Relaxed structures from a DFT study of these cases, among others:
- the reaction 1/2 N2(g) → N(surface) on initially bare CoSi2(111), ending in a Si-Co-Si trilayer, after adsorbing 0.9 N per nm²
- the reaction N(g) → N(surface) on initially bare CoSi2(111), ending in a Si-Co-Si trilayer, after adsorbing 0.9 N per nm²
- the reaction NH3(g) → N(surface) + 3/2 H2(g) on initially bare CoSi2(111), ending in a Si-Co-Si trilayer, after adsorbing 0.9 N per nm²
- the removal of one surface atom as Co(g) on initially bare CoSi2(111), ending in a Si-Co-Si trilayer, after adsorbing 0.9 N per nm²
- the removal of one surface atom as Co(g) on bare CoSi2(111), ending in a Si-Co-Si trilayer
- the reaction 1/2 N2(g) → N(surface) on initially bare CoSi2(111), ending in a Si-Co-Si trilayer, after adsorbing 3.6 N per nm²
- the reaction N(g) → N(surface) on initially bare CoSi2(111), ending in a Si-Co-Si trilayer, after adsorbing 3.6 N per nm²
- the reaction NH3(g) → N(surface) + 3/2 H2(g) on initially bare CoSi2(111), ending in a Si-Co-Si trilayer, after adsorbing 3.6 N per nm²

They can include metastable forms and reference structures, such as a clean host or a free molecule. Learned potentials proposed many of the starting structures, and made any amorphous part.

The surface at one coverage (Co27N18Si54, net moment 0.5 μB), relaxed in r2SCAN+rVV10 with the first 27 atoms held:
99
Lattice="11.2586 0 0 -5.6293 9.7502 0 0 0 27" pbc="T T F"
Si 0 0 2
Si 3.753 0 2
Si 7.506 0 2
Si -1.876 3.25 2
Si 1.876 3.25 2
Si 5.629 3.25 2
Si -3.753 6.5 2
Si 0 6.5 2
Si 3.753 6.5 2
Co 0 2.167 2.766
Co 3.753 2.167 2.766
Co 7.506 2.167 2.766
Co -1.876 5.417 2.766
Co 1.876 5.417 2.766
Co 5.629 5.417 2.766
Co -3.753 8.667 2.766
Co 0 8.667 2.766
Co 3.753 8.667 2.766
Si 1.876 1.083 3.532
Si 5.629 1.083 3.532
Si 9.382 1.083 3.532
Si 0 4.333 3.532
Si 3.753 4.333 3.532
Si 7.506 4.333 3.532
Si -1.876 7.583 3.532
Si 1.876 7.583 3.532
Si 5.629 7.583 3.532
Si 5.586 5.447 4.949
Si 3.734 8.626 4.935
Si 0.047 2.211 4.954
Si 3.707 2.188 4.989
Si 7.473 2.18 4.983
Si -1.809 5.435 5
Si 1.97 5.385 4.977
Si -3.742 8.647 5.012
Si -0.034 8.689 4.971
Co 9.405 1.031 5.801
Co 7.538 4.385 5.827
Co 1.797 7.454 5.839
Co 5.472 1.111 5.861
Co 3.733 4.296 5.932
Co 0.146 4.505 5.854
Co 5.602 7.614 5.917
Co 1.951 1.078 5.95
Co -1.852 7.578 5.979
Si 3.774 6.505 6.581
Si 1.9 3.196 6.713
Si 7.451 0.523 6.94
Si -3.664 6.572 6.943
Si 6.028 2.943 7.039
Si 8.935 2.962 6.958
Si -1.823 9.732 7.029
Si 5.461 9.701 6.983
Co -0.148 2.199 7.167
Co 5.811 5.25 7.157
Si -0.062 6.561 7.171
Co 3.421 8.693 7.171
Co 0.208 8.772 7.275
Co -1.903 5.147 7.415
Co -3.838 8.743 7.382
Co 1.983 5.541 7.653
Co 3.796 2.273 7.841
N 7.533 2.132 7.928
Si 0.059 4.217 8.048
Si 3.887 4.456 8.181
Co -1.836 7.53 8.402
N 5.267 5.258 9.047
Si 3.609 9.14 9.345
Si -0.508 1.96 9.417
Si -4.767 9.183 9.468
Si 0.748 9.171 9.462
Si -1.974 4.465 9.649
Si 7.794 1.965 9.664
Si 2.191 6.563 9.686
Si -3.418 6.804 9.748
Si -2.005 9.285 9.732
Si 2.369 2.025 9.842
Si 4.873 2.013 9.841
N 10.651 0.262 9.883
N 7.839 0.277 9.955
N 9.272 2.749 10.027
N 3.597 7.517 10.098
N 2.182 0.334 10.186
N 5.068 0.33 10.224
Si 4.993 6.601 10.231
Si -0.595 6.797 10.163
N 6.381 7.583 10.211
N 6.381 2.768 10.309
Si 0.74 4.331 10.259
Si 6.247 4.453 10.335
N 7.788 5.17 10.298
N 0.89 7.599 10.287
N 0.845 2.634 10.408
N -2.043 7.679 10.481
N -0.69 5.192 10.733
N 3.629 2.714 10.937
N 2.166 5.152 10.867
Si 3.579 4.344 11.283
N 5.025 5.226 11.439
